Computed values

crystal	symmetry	system	method	remark	relaxation energy in charge state +2, from the equilibrium geometry of charge state +1 [eV]
monoclinic HfO2	P21/c	interstitial H next to interstitial N, net spin 0 μB at charge +2 and 1 μB at charge +1, in a metastable form at charge +2	HSE06	one charge is never the lowest (negative U); such values missed their lab check	2.22